Calculated properties

HfZrO4 (space group P2_1), Er replacing Zr (Er_Zr), ordered alloy by r²SCAN -> nearest-neighbour distance d_NN of Er (neighbour: O), charge 0 2.14 Å, Er displacement from the ideal lattice site, charge state 0 0.03 Å